{"formula": "yttrium indium bismuth oxide Y₆InBiO₂", "sg": "Fm3̄m", "case": "-0.5% uniaxial strain along [110]", "xc": "HSE06", "DOS within ~0.2 eV of E_F [states/eV per atom]": 0.799, "strain energy E_s [meV per atom]": 0.109, "axial stress under uniaxial loading (tensile positive) [GPa]": -0.361}
{"formula": "Ag-In-Sn compound AgInSn", "sg": "P6₃mc", "xc": "AM05", "DOS within ~0.2 eV of E_F [states/eV per atom]": 0.442}
{"formula": "Sr-Ir-Zn compound SrIrZn", "sg": "Imma", "xc": "HISS+SOC", "DOS within ~0.2 eV of E_F [states/eV per atom]": 0.416}
{"formula": "Ti-Co-Ga compound TiCo₃Ga₄", "sg": "P4/mmm", "case": "on the lattice of MnCo3Ga4", "xc": "r²SCAN", "remark": "doubtful: a control may not isolate what it is meant to, or may not be quite as described", "DOS within ~0.2 eV of E_F [states/eV per atom]": 0.569}
{"formula": "L12 Pt₃Ni", "case": "+6.75% shear strain between [110] and [001]", "xc": "optB88-vdW", "DOS within ~0.2 eV of E_F [states/eV per atom]": 1.632, "mean Fermi speed [10⁵ m/s]": 2.794, "DOS spin polarization near E_F [%]": -41.20, "maximum local spin moment [Bohr magnetons]": 0.689, "shear stress τ [GPa]": 6.453}
{"formula": "Zr2VC2N", "sg": "I4/mmm", "xc": "BEEF-vdW", "DOS within ~0.2 eV of E_F [states/eV per atom]": 0.468, "DOS spin polarization near E_F [%]": 46.74, "maximum local spin moment [Bohr magnetons]": 1.136}
{"formula": "Ti-Ta compound TiTa₄", "sg": "R3̄m", "case": "-2.4% biaxial strain in the (0001) plane", "xc": "HSE06", "DOS within ~0.2 eV of E_F [states/eV per atom]": 1.116, "strain energy E_s [meV per atom]": 23.91, "mean in-plane stress (negative in compression) [GPa]": -8.833}
{"formula": "Ti-Nb-Mg compound TiNbMg", "sg": "Imm2", "xc": "HSE06", "DOS within ~0.2 eV of E_F [states/eV per atom]": 0.479, "mean Fermi speed [10⁵ m/s]": 4.462}
{"formula": "Y-Ru-Zn compound Y₄RuZn₃", "sg": "P4/mmm", "case": "on the lattice of Y4RuCu3", "xc": "r²SCAN", "DOS within ~0.2 eV of E_F [states/eV per atom]": 0.749}
{"formula": "scandium selenide ScSe", "sg": "P6̄m2", "xc": "HSE12+SOC", "DOS within ~0.2 eV of E_F [states/eV per atom]": 1.008, "mean Fermi speed [10⁵ m/s]": 3.310}
{"formula": "lutetium gold silicide LuAu₂Si₂", "sg": "I4/mmm", "xc": "HSE06", "DOS within ~0.2 eV of E_F [states/eV per atom]": 0.173}
{"formula": "Ca-Zn-Sn compound Ca₃ZnSn₂", "sg": "P4/mmm", "xc": "r2SCAN+SOC", "DOS within ~0.2 eV of E_F [states/eV per atom]": 0.382}
{"formula": "Zn-La-Cu compound Zn₂LaCu", "sg": "F4̄3m", "xc": "vdW-DF2", "DOS within ~0.2 eV of E_F [states/eV per atom]": 0.432, "mean Fermi speed [10⁵ m/s]": 4.772}
{"formula": "W4C2SiGe", "sg": "P-6m2", "case": "on the lattice of Ta4C2SiGe", "xc": "PBEsol", "DOS within ~0.2 eV of E_F [states/eV per atom]": 0.530}
{"formula": "HfZrTiTeSe₅", "sg": "P1", "case": "on the lattice of HfZrTiTeS5", "xc": "rVV10", "DOS within ~0.2 eV of E_F [states/eV per atom]": 0.259}
{"formula": "SrPd2Al3", "sg": "P6/mmm", "case": "on the lattice of SrCu2Al3", "xc": "r²SCAN", "DOS within ~0.2 eV of E_F [states/eV per atom]": 0.555}
{"formula": "Ni5Sn", "sg": "R32", "xc": "PBEsol", "DOS within ~0.2 eV of E_F [states/eV per atom]": 1.327, "polycrystalline shear modulus in the Voigt-Reuss-Hill approximation [GPa]": 70.72, "Hill-averaged Young's modulus [GPa]": 190.0, "elastic stiffness constant C11 [GPa]": 309.9, "elastic stiffness constant C12 [GPa]": 169.2, "elastic stiffness constant C13 [GPa]": 130.1}
{"formula": "Rh-Cu-Al compound RhCu₂Al", "sg": "I4/mmm", "xc": "r2SCAN+rVV10", "DOS within ~0.2 eV of E_F [states/eV per atom]": 0.455, "mean Fermi speed [10⁵ m/s]": 6.085}
{"formula": "Si7C", "sg": "P-4m2", "case": "-2.4% biaxial strain in the (110) plane, other dimensions held", "xc": "mBEEF", "DOS within ~0.2 eV of E_F [states/eV per atom]": 0.028, "strain energy E_s [meV per atom]": 17.77, "mean in-plane stress (negative in compression) [GPa]": -7.154}
{"formula": "Gd3ScO", "sg": "Pm-3m", "case": "-2.4% biaxial strain in the (001) plane", "xc": "r²SCAN", "remark": "not the ground state", "DOS within ~0.2 eV of E_F [states/eV per atom]": 0.964, "DOS spin polarization near E_F [%]": 9.18, "maximum local spin moment [Bohr magnetons]": 7.272, "strain energy E_s [meV per atom]": 9.074, "mean in-plane stress (negative in compression) [GPa]": -2.525}
{"formula": "Mo6RuAl", "sg": "Pm-3", "xc": "LDA", "remark": "doubtful: the average over energy may be far from the value at the Fermi level itself, and can even change the other way", "DOS within ~0.2 eV of E_F [states/eV per atom]": 1.251}
{"formula": "Nb-Mo-Ru compound Nb₃MoRu₂", "sg": "Cmmm", "xc": "revTPSS", "DOS within ~0.2 eV of E_F [states/eV per atom]": 0.751}
{"formula": "Ca₂HgNP", "sg": "P4/mmm", "xc": "LDA (VWN)", "DOS within ~0.2 eV of E_F [states/eV per atom]": 0.223}
{"formula": "yttrium zinc silicide Y₂ZnSi₂", "sg": "Immm", "xc": "r²SCAN", "DOS within ~0.2 eV of E_F [states/eV per atom]": 0.626, "direction-averaged Drude plasma frequency [eV]": 4.201, "product of resistivity and electron mean free path, averaged over directions [10⁻¹⁶ Ω m²]": 13.56}